Calculated properties

cubic AsNiSb in P213, #198, pH: 0 | r2SCAN | potential for electrochemical adsorption of hydrogen at the r2SCAN level -0.46 V | electrosorption valency of H (r2SCAN) 1 | r2SCAN adsorption potential U_ads(*OH) 0.40 V | electrosorption valence γ for OH adsorption at the r2SCAN level -0.90